We ran r²SCAN on molybdenum on the hafnium site in monoclinic hafnium(IV) oxide [P2_1/c] (net spin 1 μB at charge +1 and 2 μB at charge 0) (remark: the host also self-traps holes; such barriers missed their lab check, and real ones can be far lower) and found that its Marcus activation energy for hole capture by the defect in charge state 0 is 0.33 eV.
We ran DD-r²SCAN on a substitutional palladium impurity in diamond cubic elemental silicon [Fd-3m] (net spin 0 μB at charge +2 and 1 μB at charge +1) (remark: such barriers missed their lab check, and real ones can be far lower) and found that its Marcus activation energy for electron capture by the defect in charge state +2 is 2.02 eV, its Eb,p (classical, CC diagram, q = +1 before capture) is 0.02 eV and its Marcus activation energy for hole capture by the defect in charge state +1 is 0.02 eV.
We ran DD-r²SCAN on interstitial Ir in 4H-SiC [P63mc] (net spin 1 μB at charge +2 and 0 μB at charge +1, in a metastable form at charge +1) (remark: one charge is never the lowest (negative U); a lower electronic state was found; other motions may carry the capture; such barriers missed their lab check, and real ones can be far lower) and found that its Marcus activation energy for electron capture by the defect in charge state +2 is 0.36 eV.
When a vacant gallium site paired with boron on the gallium site in wurtzite gallium mononitride [P6_3mc] (net spin 1 μB at charge +2 and 0 μB at charge +1, in a metastable form at charge +1) is calculated with r²SCAN (remark: the same atoms are lower as another defect; the spin is unsure; may be a broken-symmetry spin state; one charge would lose its carrier to a band; from an extrapolated curve; such barriers missed their lab check, and real ones can be far lower), the Marcus activation energy for electron capture by the defect in charge state +2 is 1.94 eV and the Marcus activation energy for hole capture by the defect in charge state +1 is 0.12 eV.